Calculated properties

| formula | symmetry | measured | functional | result |
|---|---|---|---|---|
| CdGa2S4 | I-42m | CdGa2S4 (defect chalcopyrite, I-4): density 4.03 g/cm³ | r2SCAN+rVV10 | ρ 4.07 g/cc; energy above the convex hull of competing phases 20 meV atom⁻¹; E_coh 3.64 eV atom⁻¹ |
| Ni3RhSb8 | P2/m | - | r²SCAN | formation energy -0.3 eV atom⁻¹ |